## rhodium aluminide (Pm-3m), pure shear stress on the (110) plane in the [001] direction
r2SCAN results
remark: past the first instability in r2SCAN
distance between the Rh-Al neighbours that the load stretches most (at 21% shear strain): 2.929 Å
distance between the Rh-Al neighbours that the load stretches most (at 24.5% shear strain): 2.998 Å
distance between the Rh-Al neighbours that the load stretches most (at 28% shear strain): 3.067 Å
distance between the Rh-Al neighbours that the load stretches most (at 31.5% shear strain): 3.137 Å
distance between the Rh-Al neighbours that the load stretches most (at 35% shear strain): 3.207 Å